Simulation summary

Q: What does the Bethe-Salpeter equation (on r2SCAN's bands) give for Cs2SiF6 (Fm-3m)?
A: The E_b^BSE (lowest singlet exciton) is 1.707 eV, the splitting between the lowest singlet and the lowest bright exciton is 460 meV, the total oscillator strength density of the lowest-lying bright exciton is 7.74 per nm³, the polarization-maximized oscillator strength of the lowest bright excitonic transition is 7.7 per nm³ and the E(S_1) − E(T_1) is 212.6 meV.

Task: estimate the r²SCAN result for BaMg(SO4)2 (P-3m1).
Answer: V/N 14.1 A^3/atom